the reaction CO2* → CO* + O* on Si-terminated tetragonal MoSi2(112) precovered with 7.3 O per nm², 1.24 nm² cell by harmonic transition-state theory on rev-vdW-DF2 (remark: this method missed its lab check on clean surfaces' barriers; the layer has a lower arrangement that the search missed; the surface itself rearranges; counts from the reactant's rearranged layer; the top may be too high, as its layer is in a higher form than the reactant's; may include a further rebuilding of the surface; any barrier to entering the layer is left out; only an estimate, as no saddle converged) -> log10 of the reactive uptake coefficient at 300 °C, excluding site blocking by the layer -5.3
the reaction Rh(EtCp)(chd)* → Rh(cyclo[CH2CHCHCHCHCH])(EtCp)* + H* on Rh(111) precovered with 7.6 O per nm², 1.57 nm² cell, chd: 1,3-cyclohexadiene by harmonic transition-state theory on optB88-vdW//rev-vdW-DF2 (remark: the same calculation in rev-vdW-DF2 missed its lab check on clean surfaces' barriers; the layer has a lower arrangement that the search missed; counts from the reactant's rearranged layer; the top may be too high, as its layer is in a higher form than the reactant's; the search may have missed a lower arrangement of the layer; any barrier to entering the layer is left out; may be too fast, as any rise to the separated fragments isn't counted) -> log10 of the reactive uptake coefficient at 300 °C, excluding site blocking by the layer 0.0
reaction Ru(hfac)2(CO)2* → Ru(hfac)2(CO)* + CO* on Ru(0001) precovered with 12.6 Si per nm², 1.59 nm² cell, hfac: hexafluoroacetylacetonate by harmonic transition-state theory on rev-vdW-DF2 (remark: this method missed its lab check on clean surfaces' barriers; the layer has a lower arrangement that the search missed; the surface itself rearranges; the search may have missed a lower arrangement of the layer; may be too fast, as any rise to the separated fragments isn't counted) -> log10 of the reactive sticking probability at 300 °C -5.6
Co(CH2CHCH2)(CO)3* → Co(CO)3* + CH2CHCH2* on CH2CHCH2-precovered (2.6 nm⁻²) Co/Si-terminated CoSi(100), supercell area of 1.56 nm² by harmonic transition-state theory on RPBE//rev-vdW-DF2 (remark: any barrier to entering the layer is left out; may be too fast, as any rise to the separated fragments isn't counted) -> log10 of the reactive uptake coefficient at 300 °C, excluding site blocking by the layer -26.9
Mo((CH3)3CN)2(N(CH3)2)2* → Mo((CH3)3CN)(N(CH3)2)2* + (CH3)3CN* on Mo(110) with 4.6 CO/nm² preadsorbed, supercell area of 1.75 nm² by harmonic transition-state theory on rev-vdW-DF2 (remark: this method missed its lab check on clean surfaces' barriers; any barrier to entering the layer is left out; may be too fast, as any rise to the separated fragments isn't counted) -> log10 of the reactive uptake coefficient at 300 °C, excluding site blocking by the layer 0.0
reaction Ir(EtCp)(chd)* → Ir(EtCp)* + chd* on Ir(211) precovered with 7.7 CO per nm², 1.82 nm² cell, chd: 1,3-cyclohexadiene by harmonic transition-state theory on rev-vdW-DF2 (remark: this method missed its lab check on clean surfaces' barriers; the barrier may be far too high, as the path may not begin at the reactant's lowest pose; the saddle has no imaginary mode on a rigid slab; may be too fast, as any rise to the separated fragments isn't counted) -> log10 of the reactive uptake coefficient at 300 °C, excluding site blocking by the layer -0.1
reaction HCl* → Cl* + H* on Al-terminated γ-TiAl(110) precovered with 11.0 Cl per nm², supercell area of 1.37 nm² by harmonic transition-state theory on optB88-vdW//rev-vdW-DF2 (remark: the same calculation in rev-vdW-DF2 missed its lab check on clean surfaces' barriers; the layer has a lower arrangement that the search missed; the surface itself rearranges; counts from the reactant's rearranged layer; the top may be too high, as its layer is in a higher form than the reactant's; may include a further rebuilding of the surface; the layer is metastable) -> log10 of the reactive uptake coefficient at 300 °C, excluding site blocking by the layer -21.5
reaction NiCp(NO)* → Ni(cyclo[CCHCHCHCH])(NO)* + H* on Al/Ni-terminated NiAl(110) precovered with 4.3 C2H5 per nm², supercell area of 0.94 nm² by harmonic transition-state theory on RPBE//rev-vdW-DF2 (remark: the barrier may be too high, as the path starts above the reactants' lowest state; the layer rearranges into a higher form than its reference, and a lower one may exist; may be too fast, as any rise to the separated fragments isn't counted) -> log10 of the reactive uptake coefficient at 300 °C, excluding site blocking by the layer -31.6
AlCpCl2* → AlCpCl* + Cl* on the Al/Ru-terminated RuAl(110) surface by harmonic transition-state theory on RPBE//rev-vdW-DF2 -> log10 of the reactive sticking probability at 300 °C 0.0
dissociation of adsorbed NbBr5 into adsorbed NbBr4 and adsorbed Br on the Si-terminated (10-12) surface of NbSi2 precovered with 6.5 Br per nm², supercell area of 1.53 nm² by harmonic transition-state theory on RPBE//rev-vdW-DF2 (remark: the surface itself rearranges; the barrier may be far too high, as the top wasn't joined to the reactant; any barrier to entering the layer is left out; no saddle, as the path falls straight to the products; may be too fast, as any rise to the separated fragments isn't counted) -> log10 of the reactive uptake coefficient at 300 °C, excluding site blocking by the layer -14.9
surface reaction TaF5* → TaF4* + F* on aluminum-terminated Al3Ta(110) precovered with 3.6 CH3CH(CH2)CH3/nm², supercell area of 1.4 nm² by harmonic transition-state theory on r2SCAN+rVV10//rev-vdW-DF2 (remark: the same calculation in rev-vdW-DF2 missed its lab check on clean surfaces' barriers; the layer rearranges into a higher form than its reference, and a lower one may exist; any barrier to entering the layer is left out; may be too fast, as any rise to the separated fragments isn't counted) -> log10 of the reactive uptake coefficient at 300 °C, excluding site blocking by the layer 0.0
dissociation of adsorbed RhF6 into adsorbed RhF5 and adsorbed F on Si-terminated MnP-type RhSi(011) (axes b < a < c) precovered with 12.6 Si atoms/nm², supercell area of 1.58 nm² by harmonic transition-state theory on RPBE//rev-vdW-DF2 (remark: the surface itself rearranges; the layer rearranges into a higher form than its reference, and a lower one may exist; the search may have missed a lower arrangement of the layer; no saddle was found on the path; may be too fast, as any rise to the separated fragments isn't counted; further bonds break past the saddle) -> log10 of the reactive sticking probability at 300 °C 0.0
H loss from Si2H6* to give SiH3SiH2* and H* on the Si-terminated (111) facet of CoSi2 already carrying 9.9 Cl adatoms per nm², supercell area of 1.12 nm² by harmonic transition-state theory on r2SCAN+rVV10//rev-vdW-DF2 (remark: the same calculation in rev-vdW-DF2 missed its lab check on clean surfaces' barriers; the layer has a lower arrangement that the search missed; the surface itself rearranges; the layer rearranges into a higher form than its reference, and a lower one may exist; may include a further rebuilding of the surface; a lower path may have been missed) -> log10 of the reactive uptake coefficient at 300 °C, excluding site blocking by the layer -19.6
reaction NiCp2* → Ni(cyclo[CCHCHCHCH])(Cp)* + H* on Ni/Si-terminated NiSi(111) precovered with 7.8 Ni per nm², supercell area of 1.54 nm² by harmonic transition-state theory on optB88-vdW//rev-vdW-DF2 (remark: the same calculation in rev-vdW-DF2 missed its lab check on clean surfaces' barriers; the barrier may be far too high, as the path may not begin at the reactant's lowest pose; may be too fast, as any rise to the separated fragments isn't counted) -> log10 of the reactive sticking probability at 300 °C 0.0
reaction Cu(hfac)(cod)* → Cu(CF3C(O)CC(CF3)O)(cod)* + H* on Al-terminated θ-CuAl2(001) precovered with 3.8 C2H5 per nm², 1.83 nm² cell, cod: 1,5-cyclooctadiene, hfac: hexafluoroacetylacetonate by harmonic transition-state theory on RPBE//rev-vdW-DF2 (remark: the surface itself rearranges; the layer rearranges into a higher form than its reference, and a lower one may exist; may be too fast, as any rise to the separated fragments isn't counted) -> log10 of the reactive uptake coefficient at 300 °C, excluding site blocking by the layer -39.7
the reaction Si2H6* → SiH3SiH2* + H* on Ni-terminated δ-Ni2Si(100) (axes b < a < c) precovered with 5.7 Cl per nm², 1.05 nm² cell by harmonic transition-state theory on optB88-vdW//rev-vdW-DF2 (remark: the same calculation in rev-vdW-DF2 missed its lab check on clean surfaces' barriers; the barrier may be too high, as the path starts above the reactants' lowest state; the saddle has no imaginary mode on a rigid slab) -> log10 of the reactive uptake coefficient at 300 °C, excluding site blocking by the layer 0.0